corundum-type Mg4Ta2O9, element: Mg; r2SCAN, harmonic; single-axis r.m.s. atomic displacement √⟨u²⟩ of Mg at T = 298 K (r2SCAN meta-GGA): 0.072 Å